DFT results

Q: What does rVV10 give for BiSb3S4Se2 (Cm)?
A: The formation energy per atom is -0.37 eV per atom.

Task: estimate the LDA result for InAl3Sb4 (P-43m) (at 1 GPa).
Answer: volume per atom 29.5 Å³ per atom